{"compound": "amorphous InGaZnO_x (In/Ga/Zn molar ratio 2/3/1)", "system": "Ga atom (bonded to 5 O; 3.31 Å from the defect) at interstitial H (charge -1; as H on metal; nearest metals Zn at 1.7 Å, Ga at 2.0 Å, In at 2.2 Å, In at 2.3 Å and Zn at 2.9 Å)", "method": "HSE06 on r2SCAN geometries", "remark": "such values missed their lab check; a learned potential made the glass; usually not the lowest form at this charge", "quadrupole coupling C_Q of ⁷¹Ga [MHz]": -12.4}
{"compound": "amorphous In-Ga-Zn oxide (In:Ga:Zn = 1:2:1)", "system": "Ga atom (bonded to 5 O; 3.89 Å from the defect) at an O vacancy (charge +2; the missing O was bonded to 2 Ga and 1 Zn; nearest metals Ga at 1.9 Å, Zn at 2.3 Å, Ga at 2.6 Å, Zn at 3.2 Å and Zn at 3.2 Å)", "method": "HSE06 on r2SCAN geometries", "remark": "such values missed their lab check; a learned potential made the glass", "quadrupole coupling C_Q of ⁷¹Ga [MHz]": 12.1}
{"compound": "a-GaZnO (Ga:Zn = 2:1)", "system": "Ga atom (bonded to 4 O; 3.14 Å from the defect) at interstitial H (charge +1; as a hydroxyl; nearest metals Ga at 2.4 Å, Zn at 2.5 Å, Zn at 2.6 Å, Ga at 2.8 Å and Ga at 3.1 Å)", "method": "HSE06 on r2SCAN geometries", "remark": "such values missed their lab check; a learned potential made the glass", "quadrupole coupling C_Q of ⁷¹Ga [MHz]": -23.6}
{"compound": "a-InGaO (In:Ga = 1:1)", "system": "Ga atom (bonded to 4 O; 2.60 Å from the defect) at interstitial H (charge -1; as a hydroxyl; nearest metals Ga at 2.4 Å, Ga at 2.6 Å, Ga at 2.6 Å, In at 2.7 Å and In at 3.4 Å)", "method": "HSE06 on r2SCAN geometries", "remark": "such values missed their lab check; a learned potential made the glass; metals trap two of the electrons, and in HSE06 such forms are almost never as stable as charge +1", "quadrupole coupling C_Q of ⁷¹Ga [MHz]": 21.6}